| formula | symmetry | case | theory | work function [eV] |
|---|---|---|---|---|
| orthorhombic TaOs8C | Cmcm | (010) face | r²SCAN | 4.99 |